Simulation summary

MoO$_{7}$Te$_{2}$ [P2$_{1}$/c]; r²SCAN; mean Mo Bader volume: 9.5 Å³; mean Te Bader volume: 17.5 Å³; mean O Bader volume: 14.8 Å³
Ba$_{2}$O$_{4}$V [I4/mmm]; r2SCAN+U; mean Ba Bader volume: 23.1 Å³; mean V Bader volume: 6.9 Å³; mean O Bader volume: 13.3 Å³
Al$_{2}$Fe$_{3}$W [P4/mmm]; r²SCAN; mean W Bader volume: 15.8 Å³; mean Fe Bader volume: 15.5 Å³; mean Al Bader volume: 7.4 Å³
MnO$_{8}$W$_{2}$Y [P$\bar{1}$]; r2SCAN+U; mean Y Bader volume: 12.2 Å³; mean Mn Bader volume: 10.4 Å³; mean W Bader volume: 9.5 Å³; mean O Bader volume: 13.0 Å³
La$_{3}$PuRb$_{3}$Se$_{8}$ [R$\bar{3}$m]; r2SCAN+rVV10; mean Rb Bader volume: 29.4 Å³; mean La Bader volume: 22.5 Å³; mean Pu Bader volume: 20.3 Å³; mean Se Bader volume: 40.9 Å³
BaPdS$_{3}$Y [Cmcm]; r²SCAN; mean Ba Bader volume: 25.8 Å³; mean Y Bader volume: 14.2 Å³; mean Pd Bader volume: 19.0 Å³; mean S Bader volume: 27.4 Å³
cubic La$_{2}$O$_{3}$ [Ia$\bar{3}$]; r²SCAN; mean La Bader volume: 20.2 Å³; mean O Bader volume: 17.2 Å³
HfPtSn [F-43m]; r²SCAN; mean Hf Bader volume: 14.7 Å³; mean Pt Bader volume: 26.8 Å³; mean Sn Bader volume: 22.3 Å³
BiF$_{6}$LiZn [P$\bar{3}$1c]; r²SCAN; mean Li Bader volume: 2.9 Å³; mean Bi Bader volume: 17.4 Å³; mean Zn Bader volume: 8.4 Å³; mean F Bader volume: 14.5 Å³
BiIn$_{4}$Te$_{2}$ [I4$_{1}$/amd]; r2SCAN+rVV10; mean In Bader volume: 28.4 Å³; mean Bi Bader volume: 35.5 Å³; mean Te Bader volume: 38.6 Å³
Cl$_{6}$CrKY [C2/c]; r2SCAN+U+rVV10; mean K Bader volume: 21.7 Å³; mean Y Bader volume: 13.9 Å³; mean Cr Bader volume: 11.6 Å³; mean Cl Bader volume: 34.1 Å³
Cu$_{2}$MgO$_{8}$P$_{2}$ [P1]; r2SCAN+U; mean Cu Bader volume: 10.5 Å³; mean Mg Bader volume: 5.0 Å³; mean P Bader volume: 2.7 Å³; mean O Bader volume: 13.8 Å³
Au$_{4}$Ba$_{2}$InSn$_{3}$ [P$\bar{4}$m2]; r²SCAN; mean Ba Bader volume: 27.1 Å³; mean Au Bader volume: 28.1 Å³; mean In Bader volume: 22.9 Å³; mean Sn Bader volume: 24.3 Å³
Al$_{3}$MoSc$_{4}$ [I4/mmm]; r²SCAN; mean Sc Bader volume: 12.0 Å³; mean Mo Bader volume: 28.1 Å³; mean Al Bader volume: 25.5 Å³
AlB$_{6}$V$_{2}$ [P6/mmm]; r²SCAN; mean V Bader volume: 8.3 Å³; mean Al Bader volume: 3.7 Å³; mean B Bader volume: 8.6 Å³
La3InSe2 [Immm]; r2SCAN+rVV10; mean La Bader volume: 24.6 Å³; mean In Bader volume: 41.5 Å³; mean Se Bader volume: 33.7 Å³
CeCr4Al8 [I4/mmm]; r²SCAN; mean Ce Bader volume: 21.1 Å³; mean Cr Bader volume: 16.5 Å³; mean Al Bader volume: 16.1 Å³
TiNi7 [P-6m2]; r²SCAN; mean Ti Bader volume: 8.8 Å³; mean Ni Bader volume: 11.3 Å³
Ga$_{2}$Pt$_{3}$Yb [P6/mmm]; r²SCAN; mean Yb Bader volume: 16.6 Å³; mean Pt Bader volume: 21.6 Å³; mean Ga Bader volume: 12.3 Å³
La2CoAu [R-3m]; r²SCAN; mean La Bader volume: 23.9 Å³; mean Co Bader volume: 24.1 Å³; mean Au Bader volume: 33.4 Å³
Ag$_{3}$AlTe$_{4}$ [I$\bar{4}$2m]; r2SCAN+rVV10; mean Ag Bader volume: 24.4 Å³; mean Al Bader volume: 8.6 Å³; mean Te Bader volume: 40.2 Å³
BaCaSi$_{4}$ [Pbam]; r²SCAN; mean Ba Bader volume: 28.1 Å³; mean Ca Bader volume: 14.2 Å³; mean Si Bader volume: 25.0 Å³
ZrW2O8 [Pmn21]; r²SCAN; mean Zr Bader volume: 10.2 Å³; mean W Bader volume: 11.3 Å³; mean O Bader volume: 18.0 Å³
Ru$_{6}$Ta$_{5}$Zr [P2/m]; r²SCAN; mean Zr Bader volume: 11.8 Å³; mean Ta Bader volume: 13.8 Å³; mean Ru Bader volume: 18.5 Å³